- CO3Ti3 in P21/m: DFT-r2SCAN calculated bandgap 0.0 eV
- Ba2HfS3Se in Immm: r2SCAN+rVV10 calculated bandgap 1.1 eV
- CaS4SrY2 in P2/m: DFT-r2SCAN calculated bandgap 0.0 eV
- ordered Ag3In0.8Al0.2 in P4/mmm: DFT-r2SCAN calculated bandgap 0.0 eV
- MoCr8 in I4/mmm: DFT-HSE06 calculated bandgap 0.0 eV
- C2ClO6Sr2 in C2/m: DFT-HSE06 calculated bandgap 0.0 eV
- ErLaPdTe3 in P21/m: r2SCAN+rVV10 (remark: 4f levels left out) calculated bandgap 0.0 eV
- MnRuZr2 in Fm-3m: DFT-r2SCAN calculated bandgap 0.0 eV